Computed values

Formula & Space group & Method & Result \\
\hline
Ni$_{2}$TiO$_{4}$ & No. 227 & r2SCAN+U & average linear thermal expansivity at room temperature from a full QHA calculation with r2SCAN+U 6.5 ppm/°C; proportion of the positive part of the thermal expansion coefficient α at room temperature cancelled by phonons with Grüneisen parameter γ < 0, from r2SCAN with a Hubbard U correction 0.00 %; lattice heat conductivity per unit linear thermal expansivity λ$_{lat}$/α (r2SCAN+U, 300 K) 3.83 MW/m \\
Mo$_{2}$Si$_{2}$O$_{7}$ & No. 12 & r2SCAN+U & average linear thermal expansivity at room temperature from a full QHA calculation with r2SCAN+U 1.8 ppm/°C; proportion of the positive part of the thermal expansion coefficient α at room temperature cancelled by phonons with Grüneisen parameter γ < 0, from r2SCAN with a Hubbard U correction 38 %; thermoelastic relaxation strength at room temperature (r2SCAN+U) 0.63 parts per thousand \\
MgRh$_{2}$TiO$_{6}$ & No. 146 & r2SCAN+U & average linear thermal expansivity at room temperature from a full QHA calculation with r2SCAN+U 5.5 ppm/°C; proportion of the positive part of the thermal expansion coefficient α at room temperature cancelled by phonons with Grüneisen parameter γ < 0, from r2SCAN with a Hubbard U correction 2 % \\
Be$_{3}$Fe$_{2}$Si$_{6}$O$_{18}$ & No. 192 & r2SCAN+U & average linear thermal expansivity at room temperature from a full QHA calculation with r2SCAN+U -0.4 ppm/°C; proportion of the positive part of the thermal expansion coefficient α at room temperature cancelled by phonons with Grüneisen parameter γ < 0, from r2SCAN with a Hubbard U correction 122 %; thermoelastic relaxation strength at room temperature (r2SCAN+U) 0.04 parts per thousand \\
SrMn2O3 & Immm & r2SCAN+U & average linear thermal expansivity at room temperature from a full QHA calculation with r2SCAN+U 14.9 ppm/°C; proportion of the positive part of the thermal expansion coefficient α at room temperature cancelled by phonons with Grüneisen parameter γ < 0, from r2SCAN with a Hubbard U correction 0.00 % \\
Li$_{5}$V$_{3}$O$_{8}$ & No. 12 & r2SCAN+U & average linear thermal expansivity at room temperature from a full QHA calculation with r2SCAN+U 16.3 ppm/°C; proportion of the positive part of the thermal expansion coefficient α at room temperature cancelled by phonons with Grüneisen parameter γ < 0, from r2SCAN with a Hubbard U correction 1 %; mismatch between 17 × 10⁻⁶/K and the mean linear thermal expansion at 300 K by r2SCAN+U 1.8 10⁻⁶/K \\
Pt$_{2}$TiO$_{6}$ & No. 136 & r2SCAN+U & average linear thermal expansivity at room temperature from a full QHA calculation with r2SCAN+U 3.3 ppm/°C; proportion of the positive part of the thermal expansion coefficient α at room temperature cancelled by phonons with Grüneisen parameter γ < 0, from r2SCAN with a Hubbard U correction 10 %; lattice heat conductivity per unit linear thermal expansivity λ$_{lat}$/α (r2SCAN+U, 300 K) 9.16 MW/m \\
Y2Mo2O7 & I41/a & r2SCAN+U & average linear thermal expansivity at room temperature from a full QHA calculation with r2SCAN+U 10.4 ppm/°C; proportion of the positive part of the thermal expansion coefficient α at room temperature cancelled by phonons with Grüneisen parameter γ < 0, from r2SCAN with a Hubbard U correction 0.00 % \\
GaTiSbO$_{6}$ & No. 102 & r2SCAN+U & average linear thermal expansivity at room temperature from a full QHA calculation with r2SCAN+U 5.5 ppm/°C; proportion of the positive part of the thermal expansion coefficient α at room temperature cancelled by phonons with Grüneisen parameter γ < 0, from r2SCAN with a Hubbard U correction 0.00 %; lattice heat conductivity per unit linear thermal expansivity λ$_{lat}$/α (r2SCAN+U, 300 K) 2.77 MW/m \\
BeFeSiO4 & R3 & r2SCAN+U & average linear thermal expansivity at room temperature from a full QHA calculation with r2SCAN+U 2.3 ppm/°C; proportion of the positive part of the thermal expansion coefficient α at room temperature cancelled by phonons with Grüneisen parameter γ < 0, from r2SCAN with a Hubbard U correction 28 %; thermoelastic relaxation strength at room temperature (r2SCAN+U) 0.87 parts per thousand \\